Q: What does r2SCAN+rVV10 give for the (100) surface of Ca1 Ga1 Zn3 [I4mm, no. 107] (film 6.3 angstroms in thickness) (remark: doubtful: it includes the strain energy of another functional's geometry)?
A: The surface energy is 1.2 J/m².

Task: estimate the r2SCAN-L result for Ge1 Si7 [C2/m, no. 12].
Answer: calculated band gap 0.0 eV

Task: estimate the HSE06 result for Cd4 Hg1 S1 Se4 [Imm2, no. 44].
Answer: calculated widest gap near the Fermi level 1.214 eV and calculated gap between filled and empty levels 1.214 eV

Q: What does HSE12s give for Ta4MoCr [P4/mmm]?
A: The density of states within about 0.4 eV of the Fermi level is 0.853 states/eV per atom.

Q: What does PBE0 give for Pb1 Rb4 Sn1 Zn2 [Amm2, no. 38]?
A: The calculated band gap is 1.4 eV.

Q: What does GFN1-xTB (tight binding) give for a freestanding sheet of Mo2 S5 Te1 W1?
A: The calculated widest gap near the Fermi level is 1.590 eV and the calculated gap between filled and empty levels is 1.590 eV.

Q: What does r2SCAN+SOC give for Y substituting for Ti (15-fold site) in Ti5Sn3 [P63/mcm] (1 in 20) (remark: doubtful: it includes the strain energy of another functional's geometry)?
A: The substitution energy is -0.5 eV.

Task: estimate the r2SCAN result for Sn substituting for V in Ta2VO6 [P42/mnm] (1 in 4) (remark: not the ground state).
Answer: net spin moment of the cell 9 μB and largest spin moment on one atom 2.245 μB